Calculated properties

| Compound | Symmetry | System | Method | Remark | Result |
|---|---|---|---|---|---|
| intermetallic Fe3Ir | Pmmn, no. 59 | - | DFT-PBEsol | doubtful | polycrystalline transverse sound velocity 3.572 km s⁻¹; elastic-constant Debye temperature TD 528.0 K; spin polarisation of the electronic states near the Fermi level -4.83 % |
| HfTiSi | P4/nmm | (101) surface, 9.9 Å film | HSEsol+SOC | - | workfunction 3.13 eV |